{"formula": "HfTi3O8", "sg": "P2", "case": "+1.5% biaxial strain in the (001) plane", "xc": "GFN1-xTB (tight binding)", "energy relative to the unstrained cell [meV/atom]": 2.580, "mean in-plane stress, positive in tension [GPa]": 2.767}
{"formula": "CuAuHf₄", "sg": "C2/m, no. 12", "case": "(001)-plane biaxial strain: -1%", "xc": "MACE-MPA-0 (machine-learned potential)", "energy relative to the unstrained cell [meV/atom]": 2.793, "mean in-plane stress, positive in tension [GPa]": -2.287}
{"formula": "MoSSe", "sg": "P6̄m2, no. 187", "case": "[11̄00] axis strained uniaxially by -2.4%", "xc": "CHGNet 0.3.0+D3(BJ) (machine-learned potential)", "energy relative to the unstrained cell [meV/atom]": 4.105, "uniaxial stress, positive in tension [GPa]": -2.945}
{"formula": "33R-carborundum", "sg": "R3m, no. 160", "case": "+1.6% [0001] uniaxial strain, lateral dimensions fixed", "xc": "PET-OMAD-S+D3(BJ) (machine-learned potential)", "energy relative to the unstrained cell [meV/atom]": 4.323, "uniaxial stress, positive in tension [GPa]": 8.330}
{"formula": "laitakarite (Bi₄Se₃)", "case": "(0001)-plane biaxial strain: +1.6%", "xc": "PBE+D3(BJ)", "energy relative to the unstrained cell [meV/atom]": 3.173, "mean in-plane stress, positive in tension [GPa]": 1.063}
{"formula": "In5AlP4As2", "sg": "P3m1", "case": "-3% biaxial strain in the (0001) plane", "xc": "PBEsol", "energy relative to the unstrained cell [meV/atom]": 21.13, "mean in-plane stress, positive in tension [GPa]": -4.538}
{"formula": "layered perovskite Sr2RuO4", "sg": "I4/mmm", "case": "-2% uniaxial strain along [100]", "xc": "PET-OMat-S (machine-learned potential)", "energy relative to the unstrained cell [meV/atom]": 3.014, "uniaxial stress, positive in tension [GPa]": -3.477}
{"formula": "Nb₃TiCN₃", "sg": "P4/mmm, no. 123", "case": "(001)-plane biaxial strain: -2%", "xc": "PBEsol", "remark": "doubtful", "energy relative to the unstrained cell [meV/atom]": 19.95}
{"formula": "B20 CoSi", "sg": "P213", "case": "-3% uniaxial strain along [001]", "xc": "PET-OMat-S (machine-learned potential)", "energy relative to the unstrained cell [meV/atom]": 9.465, "uniaxial stress, positive in tension [GPa]": -9.634}
{"formula": "AlGaInScO₆", "sg": "R3, no. 146", "case": "ε_biax = +3% in the (0001) plane, all other strains zero", "xc": "PBEsol", "remark": "doubtful", "energy relative to the unstrained cell [meV/atom]": 27.25}
{"formula": "PdPtSi", "sg": "P6̄2m, no. 189", "case": "(0001)-plane biaxial strain: -1%", "xc": "SevenNet-l3i5 (machine-learned potential)", "energy relative to the unstrained cell [meV/atom]": 1.642, "mean in-plane stress, positive in tension [GPa]": -1.805}
{"formula": "TiSnSe4", "case": "sheet, -1.5% biaxial strain in its plane", "xc": "PET-OMAD-S (machine-learned potential)", "energy relative to the unstrained cell [meV/atom]": 3.982, "mean in-plane stress, positive in tension [N/m]": -1.120}
{"formula": "Zn₃S₂Se", "sg": "Cc, no. 9", "case": "[100] axis strained uniaxially by -1.6%", "xc": "Stillinger-Weber (force field)", "energy relative to the unstrained cell [meV/atom]": 1.654, "uniaxial stress, positive in tension [GPa]": -1.561}
{"formula": "Sn₆Mn₆Mg", "sg": "P6/mmm, no. 191", "case": "(0001)-plane biaxial strain: +2%", "xc": "MACE-MPA-0 (machine-learned potential)", "energy relative to the unstrained cell [meV/atom]": 6.567, "mean in-plane stress, positive in tension [GPa]": 2.711}
{"formula": "α-stannous selenide", "case": "+2.4% shear deformation between [001] and [100]", "xc": "r2SCAN+rVV10", "energy relative to the unstrained cell [meV/atom]": 0.944, "shear stress [GPa]": 0.463}
{"formula": "Zr3TiO8", "sg": "C222", "case": "-0.75% biaxial strain in the (100) plane", "xc": "PBE+U", "remark": "doubtful: it includes the strain energy of another functional's geometry", "energy relative to the unstrained cell [meV/atom]": 3.386}
{"formula": "Fe₄MnNb", "sg": "P6̄m2, no. 187", "case": "(0001)-plane biaxial strain: +1%", "xc": "PET-OMat-S (machine-learned potential)", "energy relative to the unstrained cell [meV/atom]": 1.652, "mean in-plane stress, positive in tension [GPa]": 2.146}
{"formula": "ZrSi₂O₆", "sg": "C222, no. 21", "case": "(100)-plane biaxial strain: -4.5%", "xc": "rigid-ion Morse (force field)", "energy relative to the unstrained cell [meV/atom]": 29.90, "mean in-plane stress, positive in tension [GPa]": -5.723}
{"formula": "ordered W₀.₅Mo₀.₅Se₂", "case": "nanosheet, under an in-plane biaxial strain of +3%", "xc": "LDA", "remark": "doubtful", "energy relative to the unstrained cell [meV/atom]": 24.12}
{"formula": "ordered Zr₀.₂₅Ti₀.₇₅N", "sg": "Pm3̄m, no. 221", "case": "[001] axis strained uniaxially by -2%", "xc": "GFN1-xTB (tight binding)", "energy relative to the unstrained cell [meV/atom]": 3.963, "uniaxial stress, positive in tension [GPa]": -7.334}
{"formula": "PbSn4Se5", "sg": "I4/mmm", "case": "+1.2% uniaxial strain along [100]", "xc": "PBE", "energy relative to the unstrained cell [meV/atom]": 0.694, "uniaxial stress, positive in tension [GPa]": 0.650}
{"formula": "berndtite (stannic sulfide)", "sg": "P3̄m1, no. 164", "case": "(0001)-plane biaxial strain: +3%", "xc": "PBE+D3(BJ)", "energy relative to the unstrained cell [meV/atom]": 17.11, "mean in-plane stress, positive in tension [GPa]": 3.895}
{"formula": "B1 rubidium chloride", "case": "(001)-plane biaxial strain: +3%", "xc": "PBE", "energy relative to the unstrained cell [meV/atom]": 6.474, "mean in-plane stress, positive in tension [GPa]": 0.840}
{"formula": "sodium acid sulfate (NaHSO₄)", "sg": "P2₁/c, no. 14", "case": "+2.4% shear deformation between [100] and [010]", "xc": "r²SCAN", "energy relative to the unstrained cell [meV/atom]": 0.535, "shear stress [GPa]": 0.589}